amorphous SiO2 with 1.4 free OH per nm², etch step (*O)3Si(OH) + HF(g) + H2O(g) → (*O)2SiF(OH) + *OH + H2O(g) (HF breaking the Si-O back bond, with H2O as the proton's relay), at the Si that starts bonded to O at 1.62, O at 1.63, O at 1.65 and O at 1.66 Å, whose 1.66 Å bond breaks, 1.45 nm² cell by rev-vdW-DF2//r²SCAN+rVV10 (remark: not checked against measurements; one patch of a glass that a learned potential made; one site of one small amorphous model; the surface is metastable, as it has a lower form) => E$_{coads}$ (both molecules before reaction, negative when bound) -1.24 eV